Calculated properties

When the reaction Cl* + MoO2Cl2 → MoO2Cl3* (bound by one of its O in the place of that Cl) on HfO2(-111) (monoclinic, chlorinated, terminal Cl 2.3/nm², bridging Cl 6.9/nm²) (1.31 nm² supercell) is calculated with ωB97M-V//r2SCAN+rVV10 (remark: r2SCAN+rVV10 missed its lab check on barriers; includes the strain of a crowded layer), the E_TS − E_IS, with the adsorbed state as initial state (IS) is 0.65 eV and the transition-state energy relative to the separated reactants is 0.13 eV.
We ran optB88-vdW//r2SCAN+rVV10 on tetrakis(dimethylamido)hafnium adsorbed on a full inhibitor layer of butanethiol (bound by BuSH + NH2* → C4H9S* + NH3; 3.4 per nm²) on dimerized Si(100)-(2×1) slab bearing one NH2 per dimer along one side of the row and one H per dimer along the other (1.18 nm² supercell) (remark: not checked against measurements) and found that its non-dissociative adsorption energy (negative if bound) is -0.92 eV.
When the reaction RuO4 → RuO3* + O* at a full inhibitor layer of 1-octanethiol (bound by OctSH → C8H17S* + ½ H2; 5.7 per nm²) on clean Ru(0001) surface (1.57 nm² supercell, gas pressure 10 Pa) is calculated with transition-state theory on r2SCAN+rVV10 (remark: not checked against measurements; from a constrained structure, not a true saddle; the inhibitors move aside, over an unknown barrier; the rate leaves out the wait in a deeper state, so may be far too fast; the top may be a constrained point on the way into the layer; with estimated vibrations), the log10 of the reactive sticking probability at 250 °C is -3.1.
We ran optB88-vdW//r2SCAN+rVV10 on the reaction [C11H19O2]* + Mo(CO)6 → [C11H19O2]Mo(CO)5* + CO at a full inhibitor layer of 2,2,6,6-tetramethyl-3,5-heptanedione (enol) (bound by Hthd → C11H19O2* + ½ H2; 1.7 per nm²), less one molecule per cell, on bare TiN(100) (1.78 nm² cell) (remark: not checked against measurements; a lower path may exist; from a constrained structure, not a true saddle; its electronic state is in doubt) and found that its transition-state energy relative to the separated reactants is 2.44 eV and its E_TS − E_IS, with the adsorbed state as initial state (IS) is 3.88 eV.